We ran r2SCAN on orthorhombic Nb₂BC (Cmcm) and found that its volume is 12 Å³/atom. When trigonal Rb₄Hf₂B₇N₇F₁₂ (P3) is calculated with r2SCAN, the volume is 15 Å³/atom. When tetragonal LiCuAl₂Se₄ (I4̄) is calculated with r2SCAN+rVV10, the volume is 22 Å³/atom. We ran r2SCAN on monoclinic W₃₅C₃₇ (Cm) and found that its volume is 10 Å³/atom. When tetragonal CdZn₂Sn₃N₆ (I4̄) is calculated with r2SCAN+rVV10, the volume is 14 Å³/atom. We ran r2SCAN+rVV10 on tetragonal Hg₆GeS₈ (P4̄2m) and found that its volume is 25 Å³/atom. We ran r2SCAN on La3SnN (R-3m) and found that its volume is 27 Å³/atom. We ran r2SCAN on trigonal AgScZr₂Te₆ (P312) and found that its volume is 30 Å³/atom.